{"compound": "WSeTe on phosphorene", "method": "HSE06 with r2SCAN's spin-orbit shift", "calculated energy gap of phosphorene [eV]": 1.554, "calculated energy gap of WSeTe [eV]": 1.493}
{"compound": "2D heterostructure WSTe/PtSe2", "method": "HSE06 with r2SCAN's spin-orbit shift", "calculated energy gap of PtSe2 [eV]": 1.741, "calculated energy gap of WSTe [eV]": 1.649}
{"compound": "2D heterostructure HgI2/GeI2", "method": "HSE06 with r2SCAN's spin-orbit shift", "calculated energy gap of GeI2 [eV]": 2.665, "calculated energy gap of HgI2 [eV]": 2.560}
{"compound": "2D heterostructure SnS2/WTeS", "method": "HSE06 with r2SCAN's spin-orbit shift", "calculated energy gap of WTeS [eV]": 1.649, "calculated energy gap of SnS2 [eV]": 2.457}